DFT results

We ran PBE+D3(BJ) on Al₂Ga₂Sb₃Bi (Pmm2) (remark: doubtful: it includes the strain energy of another functional's geometry) and found that its Ga₄Sb₃Bi–Al₄Sb₃Bi mixing energy (Pmm2 endmembers as reference) is 3.717 meV/atom.